Calculated properties

Ti$_3$O [No. 63] | r²SCAN | frequency of the lowest Γ-point optical mode (negative values denote imaginary frequencies) 76.56 cm⁻¹
AlCu [No. 191], cell parameters taken from NiAl | MACE-MPA-0 (machine-learned potential) | frequency of the lowest Γ-point optical mode (negative values denote imaginary frequencies) -53.68 cm⁻¹